Formula; System; Functional; Remark; Quadrupole coupling C_Q of ⁷¹Ga [MHz]; Field-gradient asymmetry η
amorphous Ga-Zn mixed oxide with a molar Ga-to-Zn ratio of 2:1; "Ga atom (with a share of the trapped electrons; neighbours O at 1.86, 1.86 and 2.10 Å; nearest metal Ga at 2.38 Å; 2.36 Å from the defect) at interstitial H (charge -1; as a hydroxyl; nearest metals Ga at 2.4 Å, Ga at 2.4 Å, Ga at 2.5 Å, Ga at 2.5 Å and Ga at 2.6 Å)"; LAK on r2SCAN geometries; "such values missed their lab check; a learned potential made the glass; metals trap two of the electrons, and in HSE06 such forms are almost never as stable as charge +1"; 35.1; 0.16